At the HSE06 level, Pd migration by the interstitial mechanism in SiC (F-43m) (3C, charge +1, unpaired electrons: 1) shows a migration barrier for 3D diffusion of 1.52 eV. According to CCSD(T) embedded in RPA+, Ge migration by the interstitial mechanism in BN (zinc-blende, charge +2) (remark: this method missed its lab check) has an activation energy for 3D migration of 4.94 eV.